monoclinic Ni3Sn4 (space group C2/m, No. 12), Ni3Sn4-type structure, axes b < c < a, β = 105°, in shear on (001) along [010], other stresses relaxed | r²SCAN | interatomic distance of the Ni-Ni neighbours stretched most by the load at 16.3% strain in shear: 2.959 angstrom | interatomic distance of the Ni-Ni neighbours stretched most by the load at 17% strain in shear: 2.989 angstrom | interatomic distance of the Ni-Ni neighbours stretched most by the load at 17.5% strain in shear: 3.043 angstrom | interatomic distance of the Ni-Ni neighbours stretched most by the load at 17.9% strain in shear: 3.112 angstrom | interatomic distance of the Ni-Ni neighbours stretched most by the load at 18.4% strain in shear: 3.490 angstrom | interatomic distance of the Ni-Ni neighbours stretched most by the load at 19.2% strain in shear: 3.707 angstrom